First-principles data

## AgCl (P4/nmm)
r2SCAN+rVV10 results
calculated band gap: 1.57 eV
experiment: AgCl (phase not stated): band gap 3.2 eV (50 K)

## Ca2BeSiF2 (P6_3/mmc)
r2SCAN results
volume: 16.3 Å³/atom

## DyGaSn (P6_3/mmc)
r2SCAN results
formation energy: -0.54 eV/atom

## AgGaAl2Sb2Te2 (P-4m2)
HSE06 results
calculated band gap: 1.22 eV

## PaTcGe (Pnma)
r2SCAN results
density: 11.58 g/cm³
energy above competing phases: 4 meV/atom
cohesive energy: 6.08 eV/atom
states at Fermi level: 0.30 per eV per atom

## CuB3S4 (C2/m), temperature: 300
Boltzmann equation in PET-MAD, on a structure that the potential relaxed and DFT didn't results
mean lattice thermal conductivity at 300 K by the Boltzmann equation in a learned potential: 3.14 W/(m K)
lattice thermal conductivity in its best direction at 300 K by the Boltzmann equation in a learned potential: 5.44 W/(m K)
lattice thermal conductivity in its worst direction at 300 K by the Boltzmann equation in a learned potential: 1.43 W/(m K)
ratio of the best direction's lattice thermal conductivity to the worst's at 300 K by the Boltzmann equation in a learned potential: 3.80
mean lattice thermal conductivity with one isotope of each element at 300 K by the Boltzmann equation in a learned potential: 3.32 W/(m K)
mean width of the phonons, as a share of their frequency, at 300 K by the Boltzmann equation in a learned potential: 5.09 %

## BaLaBiTe (P4/mmm)
r2SCAN results
magnetic moment: 0.00 μB/atom

## Ni5AlTe2 (I4/mmm)
r2SCAN+rVV10 results
bulk modulus: 50 GPa

## Sc2MgTiB4N2 (R3m)
r2SCAN results
volume: 10.0 Å³/atom

## LiHf3S6 (P-3m1)
r2SCAN+rVV10 results
spin polarisation of the current, negative for the minority spin: 0.00 %
root-mean-square Fermi velocity: 4.80 10⁵ m/s
lowest plasma frequency of any direction: 0.24 eV
resistivity times mean free path: 32.6 10⁻¹⁶ Ω m²
resistivity times mean free path, along the best axis: 21.8 10⁻¹⁶ Ω m²
plasma frequency along a: 3.35 eV

## ScAsSe2S (P6_3/m)
r2SCAN+rVV10 results
density: 3.94 g/cm³
energy above competing phases: 50 meV/atom
cohesive energy: 4.23 eV/atom

## Pt5Te6 (R-3m)
r2SCAN+D4 results
shear modulus: 31 GPa
Young's modulus: 79 GPa

## BeAs2 (C2/c)
r2SCAN results
formation energy: -0.24 eV/atom

## ScNi2B2C (I4/mmm)
r2SCAN results
formation energy: -0.54 eV/atom

## Er4Co3B16 (Pmm2)
r2SCAN results
remark: 4f moments left out
largest atomic moment: 0.78 μB
magnetisation: 0.00 T
size of the spin polarisation at Fermi level: 0.00 %
lead of parallel spins over the best other order: -14 meV per magnetic atom

## stibnite Sb2S3
strained cells' levels (r2SCAN, without spin-orbit coupling) results
holes' deformation potential: 2.5 eV